Simulation summary

| compound | space group | system | method | remark | formation energy above that of the most favorable Ti site, at the Si-rich extreme where the formation energy of a native defect falls to zero [eV] |
|---|---|---|---|---|---|
| NiSi2 | Fm-3m | Ti on Si's site | DFT (r2SCAN) | not checked against measurements; the real crystal may never be dilute in its defects | 0.73 |